{"compound": "RbCeZn2Br8", "space_group": "R-3", "method": "r2SCAN+U", "E above hull [meV per atom]": 46, "density [g/cc]": 4.07}